Pb6Sn6S8TeSe3 (Cm, no. 8) by DFT-PBEsol → mixing energy relative to Pb3Sn3S4Se2 and Pb3Sn3S4Te2 in the P3m1 structure 3.464 meV/atom